DFT results

non-crystalline SiO2 carrying 4.1 OH per nm² of surface, C atom (in a molecule with no bond to the surface; bonded to 3 H and C; 0.7 Å below the adsorbate-free surface's top heavy atom; one of 2 alike) of intact adsorbed (3-aminopropyl)triethoxysilane, 0.69 nm⁻² coverage by r2SCAN on r2SCAN+rVV10 geometries (remark: one small patch, and a learned potential made the glass; the surface is metastable, as it has a lower form) => ground-state QTAIM charge of C 0.03 e, Bader charge of C with the core hole (hole charge included) -1.11 e, screening electrons gained by the adsorbate with the core hole (Bader count, which overstates charge transfer) 0.04, peak-to-peak variation of the initial-state carbon 1s shift among like atoms 0.12 eV